With r²SCAN+rVV10, we obtain for a 5-atom Ru cluster on graphene (lowest flat-lying form) a d_min(Ru-Ru) in the cluster of 2.28 Å, a shortest bond length to surface C of 2.13 Å, a Bader charge transfer from the cluster to the support (positive when the cluster loses electrons) of 0.99 e, a Hirshfeld net spin population N↑ − N↓ of the cluster of 2.1 Bohr magnetons and an energy to detach the cluster from the support with its shape held frozen (positive if bound) of 2.63 eV. Calculations on Ru_6 adsorbed on pristine β-Si₃N₄(0001) (most favorable lying-down configuration) with r²SCAN+rVV10 (remark: the surface is metastable, as it has a lower form) yield a d_min(Ru-Ru) in the cluster of 2.22 Å, a shortest bond length to surface N of 1.95 Å, a Bader charge transfer from the cluster to the support (positive when the cluster loses electrons) of 1.28 e, a Hirshfeld net spin population N↑ − N↓ of the cluster of 5.3 Bohr magnetons and an energy to detach the cluster from the support with its shape held frozen (positive if bound) of 21.29 eV. With r²SCAN+rVV10, we obtain for a 2-atom Ru cluster on TiN(111), with a full layer of NH in the places of the next N (lowest flat-lying form) (remark: an idealized termination) a d_min(Ru-Ru) in the cluster of 2.30 Å, a shortest bond length to surface N of 2.02 Å, a Bader charge transfer from the cluster to the support (positive when the cluster loses electrons) of 0.78 e, a Hirshfeld net spin population N↑ − N↓ of the cluster of 2.4 Bohr magnetons and an energy to detach the cluster from the support with its shape held frozen (positive if bound) of 2.33 eV. Calculations on a 3-atom Ru cluster on monolayer 1T-HfS2 (lowest heaped or upright form) with r²SCAN+rVV10 (remark: the heaped form may be barely stable, or a saddle) yield a d_min(Ru-Ru) in the cluster of 2.11 Å, a shortest bond length to surface S of 2.31 Å, a Bader charge transfer from the cluster to the support (positive when the cluster loses electrons) of 0.34 e, a Hirshfeld net spin population N↑ − N↓ of the cluster of 0.1 Bohr magnetons and an energy to detach the cluster from the support with its shape held frozen (positive if bound) of 4.06 eV. With r²SCAN+rVV10, we obtain for a 2-atom Ru cluster on monolayer WSe2 (lowest heaped or upright form) a d_min(Ru-Ru) in the cluster of 2.28 Å, a shortest bond length to surface Se of 2.42 Å, a Bader charge transfer from the cluster to the support (positive when the cluster loses electrons) of 0.21 e, a Hirshfeld net spin population N↑ − N↓ of the cluster of 5.0 Bohr magnetons and an energy to detach the cluster from the support with its shape held frozen (positive if bound) of 1.85 eV. With r²SCAN+rVV10, we obtain for Ru2 adsorbed on CH₃-terminated α-cristobalite SiO₂(101) (4.9 Si-CH₃/nm²) (lowest-energy non-flat-lying structure) (remark: may include a change of the surface itself) a d_min(Ru-Ru) in the cluster of 2.13 Å, a shortest bond length to surface O of 2.36 Å, a Bader charge transfer from the cluster to the support (positive when the cluster loses electrons) of 0.06 e, a Hirshfeld net spin population N↑ − N↓ of the cluster of 3.9 Bohr magnetons and an energy to detach the cluster from the support with its shape held frozen (positive if bound) of 0.79 eV. Calculations on a 6-atom Ru cluster on hydroxylated α-Al₂O₃(0001), with 15.3 bridging OH per nm² (lowest-energy non-flat-lying structure) with r²SCAN+rVV10 yield a d_min(Ru-Ru) in the cluster of 2.23 Å, a shortest bond length to surface O of 2.19 Å, a Bader charge transfer from the cluster to the support (positive when the cluster loses electrons) of 0.00 e, a Hirshfeld net spin population N↑ − N↓ of the cluster of 3.8 Bohr magnetons and an energy to detach the cluster from the support with its shape held frozen (positive if bound) of 3.19 eV. Calculations on Ru_2 on ML 1T-SnS₂ (lowest-energy non-flat-lying structure) with r²SCAN+rVV10 yield a d_min(Ru-Ru) in the cluster of 2.25 Å, a shortest bond length to surface S of 2.14 Å, a Bader charge transfer from the cluster to the support (positive when the cluster loses electrons) of 0.55 e, a Hirshfeld net spin population N↑ − N↓ of the cluster of 0.0 Bohr magnetons and an energy to detach the cluster from the support with its shape held frozen (positive if bound) of 4.60 eV. Calculations on an adsorbed ruthenium cluster of 4 atoms on the clean Ta-terminated θ-TaN(0001) surface (lowest-energy non-flat-lying structure) with GGA-PBEsol yield a d_min(Ru-Ru) in the cluster of 2.30 Å, a shortest bond length to surface Ta of 2.41 Å, a Bader charge transfer from the cluster to the support (positive when the cluster loses electrons) of -2.41 e, a Hirshfeld net spin population N↑ − N↓ of the cluster of 0.0 Bohr magnetons and an energy to detach the cluster from the support with its shape held frozen (positive if bound) of 16.69 eV. Calculations on a 3-atom Ru cluster on Pt(111) (lowest flat-lying form) with r²SCAN+rVV10 (remark: the program warned about an electronic state; its magnetic state differs between methods) yield a d_min(Ru-Ru) in the cluster of 2.50 Å, a shortest bond length to surface Pt of 2.57 Å, a Bader charge transfer from the cluster to the support (positive when the cluster loses electrons) of 0.95 e, a Hirshfeld net spin population N↑ − N↓ of the cluster of 6.6 Bohr magnetons and an energy to detach the cluster from the support with its shape held frozen (positive if bound) of 9.24 eV. Calculations on a 3-atom Ru cluster on Ru(0001), with a quarter layer of O in hcp hollows (2×2) (lowest energy found, reactions with the surface allowed) with r²SCAN+rVV10 (remark: it reacts with the surface, and a lower structure may well be missing; the slab's magnetism may be an artefact) yield a d_min(Ru-Ru) in the cluster of 2.43 Å, a shortest bond length to surface O of 2.02 Å, a Bader charge transfer from the cluster to the support (positive when the cluster loses electrons) of 1.08 e, a Hirshfeld net spin population N↑ − N↓ of the cluster of 0.0 Bohr magnetons and an energy to detach the cluster from the support with its shape held frozen (positive if bound) of 9.99 eV. With r²SCAN+rVV10, we obtain for a 6-atom Ru cluster on monolayer MoSe2 (lowest flat-lying form) a d_min(Ru-Ru) in the cluster of 2.24 Å, a shortest bond length to surface Se of 2.39 Å, a Bader charge transfer from the cluster to the support (positive when the cluster loses electrons) of 0.56 e, a Hirshfeld net spin population N↑ − N↓ of the cluster of 0.1 Bohr magnetons and an energy to detach the cluster from the support with its shape held frozen (positive if bound) of 4.38 eV. With r²SCAN+rVV10, we obtain for Ru cluster with 5 atoms on Ag(111) (lowest-energy non-flat-lying structure) (remark: its magnetic state differs between methods) a d_min(Ru-Ru) in the cluster of 2.38 Å, a shortest bond length to surface Ag of 2.70 Å, a Bader charge transfer from the cluster to the support (positive when the cluster loses electrons) of 0.27 e, a Hirshfeld net spin population N↑ − N↓ of the cluster of 8.7 Bohr magnetons and an energy to detach the cluster from the support with its shape held frozen (positive if bound) of 7.28 eV. With r²SCAN+rVV10, we obtain for a 2-atom Ru cluster on Mo(110) (lowest flat-lying form) a d_min(Ru-Ru) in the cluster of 2.84 Å, a shortest bond length to surface Mo of 2.35 Å, a Bader charge transfer from the cluster to the support (positive when the cluster loses electrons) of -1.11 e, a Hirshfeld net spin population N↑ − N↓ of the cluster of 0.0 Bohr magnetons and an energy to detach the cluster from the support with its shape held frozen (positive if bound) of 10.82 eV.